First-principles data

Q: What does DFT (r2SCAN) give for Sn2Ge3SiN8 (space group R3m) (remark: doubtful: two programs disagree under PBEsol)?
A: The E_form is 0.0 eV per atom.